First-principles data

Task: estimate the WC result for trigonal Co2AlSi2 [P-3m1, #164].
Answer: D(E) averaged from about 0.4 eV below to about 0.4 eV above E_F 0.331 states/eV per atom

Task: estimate the HSE06 result for tetragonal CaAu6Ge2 [P4/mmm, #123].
Answer: D(E) averaged from about 0.4 eV below to about 0.4 eV above E_F 0.253 states/eV per atom

Q: What does LDA give for a neutral O interstitial (O_i) in tetragonal Cu9Al2Ge [P4/mmm, #123] (48 atoms/cell)?
A: The D(E) averaged from about 0.4 eV below to about 0.4 eV above E_F is 0.288 states/eV per atom.

Task: estimate the r²SCAN+SOC result for hexagonal Ba2Sr3Al5Sn [P-6m2, #187].
Answer: D(E) averaged from about 0.4 eV below to about 0.4 eV above E_F 0.327 states/eV per atom